Calculated properties

Crystal  Case  Theory  Remark  Bond length Ir-O [Å]  Shortest bond length Ir-Ir [Å]  Longest bond length Ir-Ir [Å]  Bond length Ir-Br (to the adsorbate) [Å]
Ir(111), with a quarter layer of O in fcc hollows (2×2)  surface Ir atom (bonded to O and 9 Ir, and to Br of the adsorbate; 1.1 Å below the adsorbate-free surface's top heavy atom) beside intact adsorbed SiBr4, coverage 0.98 per nm²  r2SCAN+rVV10  at best metastable, as a reacted form is lower  2.04  2.62  2.91  2.67